[r²SCAN+rVV10] MoS3 (P-1): magnetic moment = 0.00 μB/atom
[r²SCAN+rVV10] BrCl (Aem2): magnetic moment = 0.00 μB/atom
[r²SCAN] YAgSn2 (P4/mmm): magnetic moment = 0.00 μB/atom
[r²SCAN] langasite-type Ca3Ga3TaSi2O14: magnetic moment = 0.00 μB/atom